First-principles data

Nb substituting for W in D019 WCo3 [P63/mmc] (1 in 6) was studied in BLYP, where its density of states within about 0.4 eV of the Fermi level equals 0.850 states/eV per atom, its spin polarisation near the Fermi level equals -5.87 %, its net spin moment of the cell equals 5.537 μB and its largest spin moment on one atom equals 0.385 μB.
Within OFR2, Ga2Au3Ba [P6/mmm] is found to have a density of states within about 0.4 eV of the Fermi level of 0.438 states/eV per atom.